Nb4Se3S3 [Pm] was studied in r²SCAN, where its bulk modulus equals 77 GPa.
Within GGA-PBEsol, MgInSnBi [P4mm] is found to have a bulk modulus of 48 GPa.
Within GGA-PBEsol, FeLiO$_{6}$Ti$_{2}$ [R3] (remark: not the ground state) is found to have a bulk modulus of 156 GPa.
ordered In$_{2}$Se$_{0.25}$S$_{0.75}$ [Cm] was studied in GGA-PBEsol, where its bulk modulus equals 42 GPa.
Within GGA-PBEsol, Au$_{6}$CaLa$_{2}$ [P6/mmm] is found to have a bulk modulus of 76 GPa.
InO$_{3}$V [R3c] was studied in MACE-MPA-0 (machine-learned potential), where its bulk modulus equals 180 GPa.
Within GGA-PBEsol, BeGeTe$_{4}$Tl$_{2}$ [I$\bar{4}$2m] is found to have a bulk modulus of 30 GPa.
Within HSE, α-CTa$_{2}$ [P$\bar{3}$m1] is found to have a bulk modulus of 279 GPa.
Within SevenNet-l3i5 (machine-learned potential), AlGa$_{3}$InIrNd [Fmmm] (remark: not the ground state) is found to have a bulk modulus of 88 GPa.
Within GGA-PBEsol, CCr$_{2}$Sc$_{2}$Si$_{2}$ [C2/m] is found to have a bulk modulus of 157 GPa.
C$_{2}$GePbY$_{6}$ [Fm$\bar{3}$m] was studied in GGA-PBEsol, where its bulk modulus equals 86 GPa.
CdGaAsSe [R3m] was studied in GGA-PBEsol, where its bulk modulus equals 59 GPa.